Simulation summary

formula	space group	case	functional	result
NaP2	C2/m	-	DFT-r2SCAN	formation energy -0.4 eV per atom
K₂Zn₃O₄	C2/c, #15	-	HSE06 with spin-orbit coupling where it matters, at 300 K	density of states effective mass for electrons mde with the HSE06 hybrid functional 0.35 mₑ
KInCr₂O₈	R3̄, #148	-	DFT-r2SCAN	total magnetic moment per atom 0.0 μB/atom
LiTaO₂	P6₃/mmc, #194	(0001)-oriented surface	DFT-r2SCAN	specific surface energy 1.1 J/m2